{"formula": "Sr₂YAgSe₄", "sg": "No. 10", "xc": "PET-OMAD-S (machine-learned potential)", "remark": "without LO-TO splitting", "highest-frequency Γ mode without LO–TO splitting [cm-1]": 193}
{"formula": "TiCo₂Pt", "sg": "No. 123", "case": "(001)-plane biaxial strain: -1.5%", "xc": "DFT-r2SCAN", "remark": "doubtful", "V/N [Å³/atom]": 12.7}
{"formula": "Mg₃Be₃Se₄Te₂", "sg": "No. 156", "case": "in the unit cell of Cd₃Be₃Se₄Te₂", "xc": "DFT-HSE06", "calculated VBM–CBM gap [eV]": 2.07}
{"formula": "TiIrP", "sg": "No. 216", "xc": "DFT-r2SCAN", "heat of formation [eV/atom]": -1.07}
{"formula": "In₃GaTe₆", "sg": "No. 146", "xc": "DFT (LDA)", "mean density of states in a window of roughly ±0.2 eV centred on EF [states/eV per atom]": 0.186}
{"formula": "Ta₂P₃", "sg": "No. 187", "xc": "DFT-PBEsol", "V/N [Å³/atom]": 16.4}
{"formula": "TaNb2Rh3", "sg": "P4/mmm", "xc": "SevenNet-l3i5 (machine-learned potential)", "single-crystal elastic constant C44 [GPa]": 63.38, "Poisson's ratio (Voigt–Reuss–Hill average)": 0.409, "longitudinal wave speed cL in a polycrystal [km/s]": 5.002, "transverse acoustic velocity vT in polycrystalline form [km/s]": 1.960, "θD from the mean sound velocity [K]": 262.1}
{"formula": "Ca3Zn", "sg": "P-6m2", "xc": "DFT-PBEsol", "heat of formation [eV/atom]": 0.00}
{"formula": "SrBaSSe", "sg": "No. 160", "xc": "GLLB-SC", "calculated minimum direct band gap [eV]": 4.649}
{"formula": "CaInN", "sg": "No. 129", "xc": "PET-OMAD-S (machine-learned potential)", "single-crystal elastic constant C44 [GPa]": 55.09, "Poisson's ratio (Voigt–Reuss–Hill average)": 0.236, "longitudinal wave speed cL in a polycrystal [km/s]": 5.206, "transverse acoustic velocity vT in polycrystalline form [km/s]": 3.062, "θD from the mean sound velocity [K]": 385.9}
{"formula": "Li₂PbGeSe₃S", "sg": "No. 8", "xc": "DFT-HSE06", "maximum zone-centre phonon frequency ω_max of the modelled cell [cm-1]": 377.9, "energy of mixing ΔE_mix (reference states: Li₂PbGeSe₄ and Li₂PbGeS₄, both in space group I4̄2m) [meV atom⁻¹]": -0.484}
{"formula": "SnGe₃C₂", "sg": "No. 156", "case": "at a pressure of 2.5 GPa", "xc": "DFT-r2SCAN", "lowest ω_opt(Γ) (< 0 if imaginary) [cm-1]": 67.93}